Computed values

a-InZnO (In:Zn = 2:1), O atom (bonded to 3 In and 1 Zn; 3.08 Å from the defect) at an O vacancy (charge +2; the missing O was bonded to 3 In; nearest metals In at 2.2 Å, In at 2.4 Å, In at 2.6 Å, In at 3.2 Å and Zn at 3.3 Å) by HSE06 on r²SCAN geometries (remark: such values missed their lab check; a learned potential made the glass; the sign means little, as η is near 1) => quadrupole coupling C_Q of ¹⁷O 2.90 MHz